Computed values

1. wurtzite AlN with P on 2.08% of the anion sites, stress-free, Al48PN47 cell: DFT (r2SCAN) (remark: not checked against measurements) a-axis lattice constant 3.123 angstrom, c-axis lattice parameter 5.006 angstrom
2. perovskite-type SrTiO3 incorporating 2 H in the interstices and 1 vacancy on the Sr sublattice per 8 formula units, lowest-energy configuration found, zero stress, space group Pm, pseudocubic axes with a ≤ b ≤ c: r2SCAN+rVV10 (remark: not checked against measurements) a-axis lattice constant 3.877 angstrom, b-axis lattice constant 3.911 angstrom, c-axis lattice constant 3.918 angstrom, V per formula unit 59.40 Å^3, mean octahedron–anion–octahedron bond angle 166.1 deg, largest departure of a unit-cell angle from 90° 0.1 deg
3. Al0.67Sc0.33N (wurtzite), In content 12.5% of cation sites, fully relaxed Al26Sc16In6N48 supercell, one special quasi-random structure: hybrid DFT (HSE06) (remark: not checked against measurements) a-axis lattice constant 3.311 angstrom, c-axis lattice parameter 5.100 angstrom
4. wurtzite GaN with Sr on 25% of the cation sites and Hf on 25% of the cation sites, stress-free, one quasi-random Ga24Sr12Hf12N48 cell: hybrid DFT (HSE06) (remark: not checked against measurements) a-axis lattice constant 3.499 angstrom, c-axis lattice parameter 5.423 angstrom
5. wurtzite GaN alloyed with Mg and Hf at 12.5% and 12.5% of the cation sites, respectively, fully relaxed Ga36Mg6Hf6N48 supercell, one special quasi-random structure: DFT (PBEsol) (remark: not checked against measurements) a-axis lattice constant 3.260 angstrom, c-axis lattice parameter 5.205 angstrom
6. Pca2₁ Hf0.5Zr0.5O2 with 18.8% Er on cation sites, compensated by vacancies on 4.69% of O sites, fully relaxed Hf13Zr13Er6O61 supercell, one special quasi-random structure: r2SCAN+rVV10 (remark: not checked against measurements; the polar phase is strongly distorted; a more distorted form of the stress-free polar phase is lower) a-axis lattice constant 5.236 angstrom, b lattice parameter 5.117 angstrom, c-axis lattice parameter 5.121 angstrom
7. layered hexagonal (held flat) Al0.75Sc0.25N with Lu on 2.08% of the cation sites, stress-free, one quasi-random Al35Sc12LuN48 cell: DFT (r2SCAN) (remark: not checked against measurements) a-axis lattice constant 3.412 angstrom, c-axis lattice parameter 4.269 angstrom
8. Pca2₁ HfO2 with 6.25% Gd on cation sites, compensated by vacancies on 1.56% of O sites, (001) film, in-plane biaxial strain -2%, a single quasi-random Hf30Gd2O63 configuration: r2SCAN+rVV10 (remark: not checked against measurements) a-axis lattice constant 5.146 angstrom, b lattice parameter 4.936 angstrom, c-axis lattice parameter 5.146 angstrom